First-principles data

With HSE06 on r2SCAN geometries, we obtain for bulk CdTe (F-43m) in which 6.25% of the tellurium sites are occupied by antimony (impurity density 9.0×10²⁰ cm⁻³) (periodic array of neutral dopants, at the undoped r2SCAN+rVV10 lattice, no spin-orbit coupling) (remark: not checked against measurements) an Ev(doped) − Ev(undoped) for the lowest sublevel of the split edge of -0.461 eV, a weight of the lowest split VBM level in the spectral function of 14 %, a doping-induced shift of the second-lowest sublevel of the split valence band edge of 0.237 eV and a spectral weight of the second-lowest sublevel of the split valence band edge of 84 %. With optB88-vdW on rev-vdW-DF2 geometries, we obtain for an ordered monolayer of the alcohol C12H26O (R-OH → RO* + ½ H2, R = dodecyl) on bare Al(111) (4.84 molecules per nm², 1 per cell) (remark: this kind of calculation missed its lab check; such changes were mostly too negative; noisy by about 0.05 eV; a thicker slab binds a little more weakly) a work function change upon coating of -2.21 eV. Calculations on atomic I adsorbed on Si-terminated NbSi2(10-12) precovered with 9.8 Si per nm² (1.53 nm² cell) with rev-vdW-DF2 yield a shortest interfacial I–Si bond, adsorbate I to surface Si of 2.53 Å. With r2SCAN meta-GGA, we obtain for the F_C-Ge_Si associate in 4H-SiC (space group P6_3mc, #186) (4H polytype, charge +1, on the C site with 4 Si at 1.89 Å and the Si site with 4 C at 1.89 to 1.90 Å) (remark: such values missed their lab check) an initial-state C 1s core-level binding-energy shift relative to the perfect crystal, averaged over 2 atoms 3.1 Å from the defect center of 0.83 eV, an initial-state Si 2p core-level binding energy shift relative to the pristine crystal for an atom 3.2 Å from the defect center of 0.39 eV, an initial-state Si 2p BE shift vs. pristine bulk (one atom at 3.6 Å from the defect center, lower-valued of 2 distinct environments there) of 0.19 eV, an initial-state ΔEB(Si 2p) w.r.t. perfect crystal (one atom at r = 3.6 Å from defect center, higher-valued of 2 site types at this r) of 0.47 eV, an initial-state ΔEB(C 1s) w.r.t. perfect crystal (avg. of 2 atoms at r = 3.6 Å from defect center, lower-valued of 2 site types at this r) of 0.43 eV and an initial-state ΔEB(C 1s) w.r.t. perfect crystal (one atom at r = 3.6 Å from defect center, higher-valued of 2 site types at this r) of 0.77 eV. Calculations on the La_Zr-H_i associate in ordered Hf0.5Zr0.5O2 (space group Pc, #7) (polar orthorhombic phase, Hf and Zr in alternate (001) planes, charge -1, spin 1/2, about C1 symmetry, nucleus: Zr with 7 O at 2.12 to 2.38 Å and 1 H at 2.43 Å, with the most spin) with DD-PBE0 on HSE06 geometries (remark: hardly checked against measurements for such a metal; this charge is never the stable one; much of the isotropic part may be the PAW potential's error; the isotropic part is numerically unsure by about 3 MHz; the orbital term is left out, and may be large; the isotropic part lacks core polarization) yield an a_iso(⁹¹Zr) of 83.0 MHz. With r2SCAN on HSE06 geometries, we obtain for Cu incorporated on the B sublattice in boron nitride (space group F-43m) (charge -1, spin 1/2, about Cs symmetry, nucleus: N with 3 B at 1.49 to 1.51 Å and 1 Cu at 1.81 Å, 1.81 Å from the atom with the most spin) (remark: in a test radical the isotropic part was over 25% off the all-electron value) an isotropic ¹⁴N hfcc of 8.95 MHz and a ¹⁴N anisotropic hyperfine constant b (A∥ = a + 2b) of 6.50 MHz. Calculations on antipolar orthorhombic ZrO2 (space group Pbca) in which yttrium substitutes for 3.12% of the cations and hydrogen for 1.56% of the anions (stress-free, one quasi-random Zr31YO63H cell) with DFT-LDA (remark: not checked against measurements) yield a ΔE vs. Pca2_1 of -11.1 meV per formula unit. Calculations on an H atom (of a hydroxyl; nearest O at 1.003 and 1.59 Å; its O has In at 2.14 Å (which has 5 O), In at 2.18 Å (6 O), In at 2.59 Å (6 O)) at interstitial H (charge -1; as a hydroxyl; nearest metals In at 2.6 Å, In at 2.6 Å, In at 2.6 Å, Ga at 2.7 Å and Zn at 2.9 Å) in amorphous In-Ga-Zn oxide (In:Ga:Zn = 5:1:6) with LAK on r2SCAN geometries (remark: such values missed their lab check, which had only other elements; a learned potential made the glass; it may ionize in a larger cell; metals trap two of the electrons, and in HSE06 such forms are almost never as stable as charge +1; includes a lasting rearrangement of the glass) yield a ²H quadrupole coupling C_Q (eQV_zz/h) of 0.179 MHz and a quadrupolar asymmetry of 0.06. With r2SCAN with a full core hole, we obtain for an O atom (neighbours Ga at 1.87 Å (which has 4 O), Ga at 1.94 Å (5 O), Ga at 1.96 Å (5 O)) in amorphous indium gallium oxide with an atomic In:Ga ratio of 1:5 (defect-free, quenched sample 7, 1 eV broadening, energy scale calibrated to ZnO's measured peak) (remark: not checked against measurements; a learned potential made the glass) an O K-edge absorption cross section at the 1st of 3 peaks of 1.18 Mb, an oxygen K-edge photoabsorption cross section at peak 2 of 3 of 0.72 Mb and a photoabsorption cross-section σ at the 3rd of 3 O K-edge peaks of 0.46 Mb. With r2SCAN+rVV10, we obtain for the reaction Y* + 3 F* + 3 HBr(g) → Y vacancy + YBr3(g) + 3 HF(g) at a top Y atom (originally bonded to 8 F) on YF3(010) facet (1.66 nm² cell) (remark: this method missed its lab check on which materials etch) an overall reaction energy per removed atom of 6.54 eV. Calculations on a Si atom (bonded to 1 O at 1.67 Å, 2 N at 1.73 to 1.77 Å and 1 Si at 2.36 Å; 1.3 Å from the defect's centre; 1.1 Å into the amorphous Si2N2O from the interface) at an O vacancy (charge 0; 0.5 Å into the amorphous Si2N2O from the interface) in a stack of Si2N2O on (001) silicon with PBEsol ΔSCF on HSE06 geometries (remark: atoms' shifts narrowly missed their lab check; one small model of the interface; the frozen core made Si's shifts 12% too large in test molecules; includes this model's interface dipole) yield a ΔBE(Si 2p) vs. the interior mean of defect-free Si of 2.10 eV, a silicon 2p chemical shift excluding final-state screening, referred to the average photoemission line inside the Si without the defect of 1.14 eV and a Si 2p BE shift due to core-hole screening, relative to the mean line inside the Si in the absence of the defect of 0.96 eV. Calculations on Co in fcc Ir (at the Σ3 (112)[1-10] STGB) (substituting for Ir, 2.76 solute atoms per nm²) with DFT-LDA (remark: the functionals differ on the solute's moment) yield a magnetic moment of the Co impurity of 0.86 μ_B. With r2SCAN+rVV10, we obtain for a loss peak (mostly the O-H stretch of hydrogen-bonded OH bonded to two Hf) in the infrared difference spectrum (after less before, reacting groups only, field normal to the surface, 20 cm-1 line width) of the step O-H* + Ru(EtCp)(dmpd) → O-Ru(EtCp)* + Hdmpd (dmpd = 2,4-dimethylpentadienyl) on hydroxylated m-HfO2(-111) surface (OH coverage: 2.3 nm⁻² terminal, 2.3 nm⁻² bridging) (1.3 nm² cell) (remark: not checked against measurements; the product may have lower forms) a decrease in IR intensity per cell (single-line equivalent, matched by peak height) of 37 km/mol. Calculations on a cluster of 5 Bi atoms on the bare TiC(100) surface (lowest form found, unreacted with the surface) with DFT (PBEsol) (remark: the same calculation in r2SCAN+rVV10 missed its lab check; a larger cell may hold a lower, longer shape) yield an energy gain per atom on clustering of isolated adatoms (positive if clustering is favorable) of 0.55 eV, a detachment energy of one atom to an isolated adatom of 0.50 eV, a per-atom atomization energy of the supported cluster, to free atoms and the bare surface of 3.21 eV and a dissociation energy into adsorbed 3-atom and 2-atom clusters of 0.18 eV. With RPBE//rev-vdW-DF2, we obtain for Mo–(CH3)3CN bond scission in Mo((CH3)3CN)2* giving Mo((CH3)3CN)* + (CH3)3CN* on Si-terminated Mo5Si3(110) (remark: this method puts whole depositions too far uphill) a reaction energy relative to isolated adsorbed species, without coadsorbate interactions of -0.27 eV. With HSE06 hybrid DFT, we obtain for Ga-site Sn with added H close to the a-HfO2/a-InGaZnO4 interface (1.2 Å into the amorphous InGaZnO4 from interface 1) (remark: one site in one model; a metastable level; the glass itself may hold the carrier; includes a wider rearrangement of the stack; this method missed its lab check) a (+1/0) charge transition level above the a-InGaZnO4 VBM of 2.22 eV. With RPBE, we obtain for a single iron adatom at an A-type step, with its square microfacet, on Re(0001) (remark: the same calculation in r2SCAN+rVV10 missed its lab check on barriers) an Ed on the upper terrace (hop mechanism) of 0.266 eV, an Ea for hopping along the step foot of 0.696 eV, a push-out barrier for step descent, from the upper edge of 0.713 eV and an Ehrlich–Schwöbel barrier via atomic exchange (saddle-point energy at the step minus that on the terrace) of 0.573 eV. With LC-ωPBE-D3(BJ)/SMD//B3LYP-D4, we obtain for the aqueous cleavage of the Si-O bond of Si(OH)3-OC2H5 (a cluster model of deposited SiO2) by HF (3 further explicit waters, etchant at 1 mol/L, associative path) (remark: this method missed its lab check) a ΔG‡(25 °C, largest rise from reactants or any earlier minimum) of 70.4 kJ/mol and a base-10 logarithm of the per-bond Eyring rate in s⁻¹ at 25 °C and an etchant concentration of 1 mol L⁻¹ of 0.5. Calculations on an ordered monolayer of the amine C6H7N (R-NH2 → RNH2*, R = phenyl) on bare ZrN(100) surface (3.18 molecules per nm², 1 per cell) with rev-vdW-DF2 yield a mean number of surface anchoring bonds of 1 per molecule and a d(N_mol–Zr_surf) of 2.46 Å. With r2SCAN on r2SCAN+rVV10 geometries, we obtain for the reaction Si-H + HBr → Si-Br + H2 of one molecule with one Si-H bond in hydrogenated amorphous silicon-carbon alloy (a-SiC:H) with 42 at.% H (model composition Si40C44H60) (at one 1.48 Å bond picked as typical, with the attacked Si bonded to 1 H and 3 C, and the leaving H to 1 Si) (remark: barely checked against measurements; the glass is a bond-switching model; probably about 0.2 eV too low, to judge by coupled cluster on molecules) a saddle-point energy (isolated molecule + pristine glass taken as zero) of 2.08 eV and a barrier height from the molecule's lowest-energy configuration adjacent to the bond of 1.21 eV. With r2SCAN-D4/SMD//B3LYP-D4 with no outer waters, we obtain for the aqueous conversion of [MoO2(C6H4O2)(C6H5O2)(H2O)]⁻ (distorted octahedral, singlet, ligand bound by 3 phenolic O, protonated at phenolic O) to [MoO2(C6H4O2)(C6H5O2)]⁻ (trigonal bipyramidal, singlet, ligand bound by 3 phenolic O, protonated at phenolic O) (balanced by liquid water; ligand, in any protonation state: catecholate) (remark: not checked against measurements) a standard Gibbs energy change (ΔG°, 25 °C) of 1.2 kJ/mol. Calculations on the gas-phase oxidative addition RhCl3 + Cl2 → RhCl5 with ωB97M-V//ωB97X-D3(BJ) (remark: this method missed its lab check on activation energies; a ground state's spin is unsure; part of the path wasn't followed, so the barrier may be higher) yield a Δ‡H at 298 K (triplet PES, referenced to separated reactants) of 45.5 kJ/mol. Calculations on Ni/Hf(0001) (single adatom, B step, triangular microfacet) with transition-state theory on r2SCAN+rVV10 with PBEsol's prefactor (remark: this method missed its lab check on barriers; the slab's magnetism may be an artefact; the prefactor is assumed, and may be tenfold off) yield a push-out rate per path for descending the step at 25 °C of 550 s⁻¹, a push-out rate per path for descending the step at 100 °C of 49000 s⁻¹, a push-out rate per path for descending the step at 250 °C of 8.2e+06 s⁻¹ and a push-out rate per path for descending the step at 400 °C of 1.4e+08 s⁻¹. Calculations on Si3Ge (P-4m2) with Ga on 0.694% of the Si sites (2.5×10²⁰ cm⁻³) (ordered alloy, periodic array of neutral dopants, site beside 2 Si and 2 Ge, at the undoped r2SCAN lattice, site symmetry mm2, no spin-orbit coupling) with r2SCAN meta-GGA (remark: not checked against measurements; another form is close in energy, and other methods may prefer it) yield a hole Fermi energy measured down from the top of the valence band of 0.155 eV and a distance of the Fermi level below the bottom of the conduction band of 0.667 eV. Calculations on Ru(EtCp)2 adsorbed on fluorinated rutile SnO2(110), with 4.7 terminal F and 4.7 bridging F per nm² (coverage 0.78 per nm², intact) with r2SCAN+rVV10 (remark: the gap nearly closes, so it's sensitive to the cell and method) yield a minimum nonbonded H(ads)···Sn(surf) distance of 3.13 Å, a largest Ru-C bond length change, adsorbed minus free molecule of 0.062 Å and a largest Δr(C–C) upon adsorption of 0.016 Å. With RPBE//r2SCAN+rVV10, we obtain for the etch step (*As)2(*AsH)GaF → the surface without it + GaF(g) (GaF leaving; once the site has reacted with 1 HF) on bare GaAs(110) (1.35 nm² cell) (remark: not checked against measurements) an energy of reaction to form the isolated products of 1.45 eV and a desorption energy of the gas-phase product of 0.38 eV. With HISS, we obtain for Na on Ga's site in beta-Ga2O3 (space group C2/m) (on the Ga site with 6 O neighbours at a mean 2.00 Å, net spin 2 μB at charge +2 and 1 μB at charge +1) (remark: such values missed their lab check) a vertical PL energy, conduction band electron captured by the defect at q = +2 of 2.93 eV. Calculations on a freestanding 0.44 nm thick membrane with (10-10) surface orientation, made of trigonal tantalum nitride (Ta2N) (space group P-3m1, #164) (5 atomic layers, both faces Ta-terminated and cut 0.89 Å above the next Ta layer, 300 K, current along [1-210]) with PBEsol + non-self-consistent spin-orbit coupling on rescaled r2SCAN geometries (remark: not checked against measurements) yield a Sharvin conductance per unit width of 7.27 G₀/nm, a ballistic conductance per unit cross-sectional area of 1.27 ×10¹⁵ S/m², a ratio of ballistic conductance per cross-sectional area to that of the bulk of 1.94 and a conductivity relative to bulk at the same constant relaxation time of 1.12. With transition-state theory with Eckart tunneling on ωB97M-V//ωB97X-D3(BJ), we obtain for the gas-phase protolysis Mo(CH2CHCH2)4 + HCOOH → Mo(CH2CHCH2)3(HCOO) + CH3CHCH2 (remark: this method missed its lab check on rates; part of the path wasn't followed, so the barrier may be higher) a common logarithm of the limiting high-pressure reaction probability per collision at 100 °C of -17.4, a common logarithm of the limiting high-pressure reaction probability per collision at 200 °C of -14.8, a common logarithm of the limiting high-pressure reaction probability per collision at 300 °C of -13.1 and a common logarithm of the limiting high-pressure reaction probability per collision at 400 °C of -11.8. With BEEF-vdW + harmonic transition-state theory on rescaled rev-vdW-DF2 geometries and vibrations, we obtain for outward diffusion of H at the stepped Rh(211) surface (1.4 H atoms/nm², from its most stable site up to 2.15 Å deep to that on the surface, no tunneling) (remark: the same calculation in rev-vdW-DF2 missed its lab check) a log₁₀ rate constant (s⁻¹) at 200 °C of 11.6, a log₁₀ rate constant (s⁻¹) at 300 °C of 11.8 and a log₁₀ rate constant (s⁻¹) at 400 °C of 12.0. Calculations on the recoil ejection of Al(OH) from the surface of AlN(0001), with OH on three in four of the top Al atoms and H2O on the rest (kick along the outward normal to the group Al(OH) as a whole, which has 3 Al-N bonds to the surface and whose Al lies 2.28 Å below the highest atom, 1.00 nm² cell at 0 K) with RPBE on r2SCAN geometries (remark: not checked against measurements) yield an energy cost of removing a neutral Al(OH) group with both fragment and surface held rigid of 8.23 eV. Calculations on a Zn atom (bonded to 5 O; 3.86 Å from the defect) at an O vacancy with one H 2.5 Å away (charge -1; as H on metal; the missing O was bonded to 1 In and 3 Zn; the metals nearest to the vacant site are Zn at 1.5 Å, Zn at 1.7 Å, In at 2.1 Å, Zn at 2.1 Å and Zn at 3.1 Å) in amorphous indium zinc oxide with an atomic In:Zn ratio of 1:3 with r2SCAN meta-GGA (remark: not checked against measurements; a learned potential made the glass; it may ionize in a larger cell; metals trap two of the electrons, and in HSE06 such forms are almost never as stable as charge +1; without the cell's charged background, about 0.2 eV higher per unit of positive charge; with the core hole its sign may differ) yield an initial-state chemical shift of the Zn 1s binding energy from its mean in the defect-free film of 0.18 eV and a change in the atom's initial-state Zn 1s binding energy on introducing the defect of 0.10 eV.